First-principles data

hybrid DFT (HSE06) run on HfO2/SiO2 on Si(001), O atom (bonded to 2 Si at 1.62 to 1.70 Å and 1 Hf at 2.42 Å; 2.5 Å from the defect's centre; 0.9 Å into the amorphous SiO2 from the SiO2/HfO2 interface nearest the channel's upper face) at an O vacancy (charge 0; 1.6 Å into the amorphous SiO2 from the SiO2/HfO2 interface nearest the channel's upper face) in a stack (remark: one small model of the interface) finished: intrinsic-atomic-orbital (IAO) charge of O (ground state) = -0.88 e
hybrid DFT (HSE06) run on (001)Ge/GeO₂ structure, O atom (bonded to 2 Ge at 1.77 to 1.83 Å with an angle of 134°; 2.8 Å from the defect's centre; 4.8 Å into the amorphous GeO2 from the interface) at an O vacancy (charge 0; 3.5 Å into the amorphous GeO2 from the interface) in a stack (remark: one small model of the interface) finished: intrinsic-atomic-orbital (IAO) charge of O (ground state) = -0.81 e
hybrid DFT (HSE06) run on monoclinic HfO₂(001) slab supported on non-crystalline SiO₂, O atom (bonded to 3 Si at 1.73 to 1.89 Å; 5.3 Å from the defect's centre; 2.9 Å into the amorphous SiO2 from the interface) at an O vacancy (charge +2; 3.4 Å into the amorphous SiO2 from the interface) in a stack (remark: one small model of the interface; atoms move off their sites) finished: intrinsic-atomic-orbital (IAO) charge of O (ground state) = -0.84 e
hybrid DFT (HSE06) run on Si(001)/SiO₂/Hf₀.₅Zr₀.₅O₂ stack, O atom (bonded to 1 H at 0.97 Å, 1 Si at 1.70 Å and 1 Zr at 2.22 Å; bonded to the added H; 2.3 Å into the amorphous SiO2 from the SiO2/Hf0.5Zr0.5O2 interface nearest the channel's lower face) at interstitial H (charge +1; 2.8 Å into the amorphous SiO2 from the SiO2/Hf0.5Zr0.5O2 interface nearest the channel's lower face) in a stack (remark: one small model of the interface) finished: intrinsic-atomic-orbital (IAO) charge of O (ground state) = -0.80 e
hybrid DFT (HSE06) run on a-SiO₂ on a-InGaZnO₄, O atom (bonded to 1 O at 1.45 Å and 2 Zn at 1.99 to 2.04 Å; bonded to the added O; 2.5 Å into the amorphous InGaZnO4 from the interface) at interstitial O (charge 0; 1.7 Å into the amorphous InGaZnO4 from the interface) in a stack (remark: one small model of the interface) finished: intrinsic-atomic-orbital (IAO) charge of O (ground state) = -0.71 e
hybrid DFT (HSE06) run on nitrided SiO₂/4H-SiC (polar faces), O atom (bonded to 2 Si at 1.59 to 1.60 Å with an angle of 138°; 4.8 Å from the defect's centre; 5.1 Å into the amorphous SiO2 from the interface at the Si face (0001) of 4H-SiC) at an O vacancy (charge 0; 2.3 Å into the amorphous SiO2 from the interface at the C face (000-1) of 4H-SiC) in a stack (remark: one small model of the interface) finished: intrinsic-atomic-orbital (IAO) charge of O (ground state) = -0.93 e
hybrid DFT (HSE06) run on a-HfO₂ on a-InGa₃Zn₂O₈, O atom (bonded to 1 H at 0.97 Å, 1 Zn at 2.00 Å, 1 In at 2.13 Å and 1 Hf at 2.37 Å; bonded to the added H; 0.1 Å into the amorphous InGa3Zn2O8 from the interface) at a Ga vacancy with added 3 H (charge +3; spin moment 1 μB; 2.4 Å into the amorphous InGa3Zn2O8 from the interface) in a stack (remark: one small model of the interface; includes a wider rearrangement of the stack; an unsure alignment; atoms move off their sites) finished: intrinsic-atomic-orbital (IAO) charge of O (ground state) = -0.87 e
hybrid DFT (HSE06) run on (001)Si/Si₄O₅N₂ structure, O atom (bonded to 2 Si at 1.61 to 1.67 Å with an angle of 168°; 4.8 Å from the defect's centre; 0.5 Å into the amorphous Si4O5N2 from the interface) at an O vacancy with added H (charge -1; 2.1 Å into the amorphous Si4O5N2 from the interface) in a stack (remark: one small model of the interface) finished: intrinsic-atomic-orbital (IAO) charge of O (ground state) = -0.90 e